DFT results

amorphous InGaZnO4 generated with a cooling rate of 3 K/ps, O atom (bonded to 3 In and 1 Ga at 1.94 to 2.27 Å), defect-free, melt-quenched sample 1 | r2SCAN (remark: such values missed their lab check; a learned potential made the glass) | ¹⁷O C_Q 2.82 MHz | electric-field-gradient (EFG) asymmetry η 0.54